Calculations on the aqueous oxidation of the Ga-As bond of GaCl2(H2O)-AsH2 (a cluster model of GaAs) by H2O2 (3 further explicit waters, etchant at 1 mol/L, multistep oxidation) with ωB97M-V/C-PCM//B3LYP-D4 (remark: this method missed its lab check; includes the metal's uptake of water; the metal may hold too few waters) yield a Gibbs energy of the intermediate relative to the separated reactants (with the bond whole and no new group other than water on the metal after the oxidant has split, 25 °C) of -272.1 kJ/mol. Calculations on H3PO4-mediated hydrolytic scission of the Si–O bond in aqueous Si(OH)3-OHf(OH)3 (a molecular model of hafnium silicate) (3 extra explicit H2O, [etchant] = 1 M, associative pathway) with r2SCAN-D4/SMD//B3LYP-D4 (remark: this method missed its lab check; includes the metal's uptake of water; the metal may hold too few waters; forms with a further bridge, which can be much lower, were left out) yield a Gibbs free energy of the intermediate (adduct) relative to the separated reactants at 25 °C of 2.9 kJ mol⁻¹ and a Gibbs free energy of the product complex relative to the separated reactants at 25 °C of -83.5 kJ mol⁻¹. Calculations on the aqueous cleavage of the Si-O bond of SiH-O at a corner of the cage Si4O6, whose other corners bear H (a cluster model of hydrogen silsesquioxane) by H3PO4 (3 extra explicit H2O, [etchant] = 1 M, associative pathway) with ωB97M-V/SMD//B3LYP-D4 (remark: this method missed its lab check) yield a Gibbs free energy of the intermediate (adduct) relative to the separated reactants at 25 °C of 27.9 kJ mol⁻¹. Calculations on H3PO4-induced Si–Si bond scission in the silicon model cluster Si(OH)3–SiH3 in the aqueous phase (3 extra explicit H2O, [etchant] = 1 M, associative pathway) with ωB97M-V/C-PCM//B3LYP-D4 (remark: this method missed its lab check) yield a Gibbs free energy of the intermediate (adduct) relative to the separated reactants at 25 °C of 43.7 kJ mol⁻¹. Calculations on the aqueous oxidation of the Si-Sn bond of SiH2(OH)-SnH3 (a cluster model of SiGeSn) by HO2⁻ (3 further explicit waters, etchant at 1 mol/L, multistep oxidation) with DLPNO-CCSD(T)/CBS//B3LYP-D4 plus ωB97M-V/SMD solvation (remark: this method missed its lab check) yield a Gibbs free energy of the intermediate (adduct) relative to the separated reactants at 25 °C of -13.9 kJ mol⁻¹ and a Gibbs energy at 25 °C of the 2nd TS (forming bond Sn–O, breaking bonds Si–Sn and O–O, one hydrogen transfer) minus that of the separated reactants of -1.7 kJ mol⁻¹.